When tetragonal Ag9Cu (110) (space group #83) (film 13.5 angstroms in thickness) is calculated with HISS, the calculated band gap is 0.00 eV.
When trigonal Li2TeF6 (11-20) (space group #162) (film 10.1 angstroms in thickness) is calculated with HSE06, the calculated band gap is 6.10 eV.